Crystal & Space group & System & Method & Remark & Result \\
\hline
Sn3Si4Ge7 & R3 & neutral Si vacancy (site 1 of 2), 28-atom cell & BLYP & doubtful & net spin moment of the cell 0.001 μB \\
HfNb$_2$Ga$_2$(1 0 0) surface & P4/mbm & slab thickness = 14.0 Å & HISS & - & computed band gap 0.0 eV \\
Ba2RhPdGa & P4/nmm & Rb substituting for Ba (10-fold site), 25% Rb & r2SCAN+SOC & - & density of states within about 0.4 eV of the Fermi level 0.430 states/eV per atom \\
Zr4Zn3Al & P4/mmm & - & GGA-PBEsol & - & density of states within about 0.2 eV of the Fermi level 0.727 states/eV per atom; shear modulus (Hill average) 44.13 GPa; Young's modulus (Hill average) 117.0 GPa; elastic constant C11 138.3 GPa; elastic constant C12 89.86 GPa; elastic constant C13 102.8 GPa \\
PtS & P4$_2$/mmc & substitutional vanadium on the platinum site, 1 out of 16 & r²SCAN & doubtful & net spin moment of the cell 3.001 μB \\
W$_6$Ag(0 0 1) surface & C2/m & slab thickness = 10.5 Å & GGA-PBEsol & - & computed band gap 0.0 eV \\
Li$_2$HfCl$_6$ & R$\bar{3}$ & two-dimensional crystal, 2-layer stack & r2SCAN+D3(BJ)-ATM & - & ionization potential 8.5 eV \\
TiNiCu$_2$(0 0 1) surface & P4/nmm & slab thickness = 10.4 Å & r²SCAN & - & surface energy 2.3 J/m2 \\